Within DFT-LDA, mercury(II) arsenide (Pn-3m) is found to have a density of electronic states g(E) within roughly 0.2 eV on either side of the Fermi level of 0.479 states/eV per atom.